Calculated properties

Task: estimate the r²SCAN result for Sr2SnB6S12 (space group Cc, monoclinic).
Answer: computed direct band gap 2.52 eV

Task: estimate the PBEsol result for Zr3Zn (space group Pm-3m, cubic).
Answer: ω_ln 14.0 meV, London magnetic penetration depth of the defect-free crystal 62 nm, intrinsic coherence length ξ_0 395 nm, superconducting gap anisotropy on the Fermi surface 41 % and twice the first moment of the Eliashberg function α²F(ω) 121 meV²